Computed values

[r2SCAN] Cu3VSTe3 in No. 160: CBM effective mass = 1.58 m_e